{"compound": "MnSrNaH6", "space_group": "F-43m", "method": "r²SCAN", "total magnetic moment per atom [μB per atom]": 0.00}
{"compound": "Al12Fe7", "space_group": "P-1", "method": "r²SCAN", "total magnetic moment per atom [μB per atom]": 0.00}
{"compound": "Sn4HgS8", "space_group": "R-3m", "method": "r2SCANh", "total magnetic moment per atom [μB per atom]": 0.00}
{"compound": "Cd2Si2As3P", "space_group": "C2", "method": "r²SCAN", "total magnetic moment per atom [μB per atom]": 0.00}
{"compound": "Sr2Zn2In", "space_group": "C2/c", "method": "r²SCAN", "total magnetic moment per atom [μB per atom]": 0.00}
{"compound": "WSn15Ni16O48", "space_group": "R3", "method": "r2SCAN+U", "total magnetic moment per atom [μB per atom]": 0.00}
{"compound": "PbSr2", "space_group": "Pnma", "method": "r2SCAN+rVV10", "total magnetic moment per atom [μB per atom]": 0.00}
{"compound": "CuIn3", "space_group": "P21/m", "method": "r²SCAN", "total magnetic moment per atom [μB per atom]": 0.00}
{"compound": "CrV6Si", "space_group": "Pm-3", "method": "r²SCAN", "total magnetic moment per atom [μB per atom]": 0.02}
{"compound": "CrTm3O6", "space_group": "R-3", "method": "r2SCAN+U", "remark": "4f moments left out; the magnetic order is undecided", "total magnetic moment per atom [μB per atom]": 0.30}
{"compound": "NiCu16La7O32", "space_group": "P1", "method": "r2SCANh", "remark": "the magnetic order is undecided", "total magnetic moment per atom [μB per atom]": 0.09}
{"compound": "NbTaS4", "space_group": "Pm", "method": "r2SCAN+rVV10", "total magnetic moment per atom [μB per atom]": 0.00}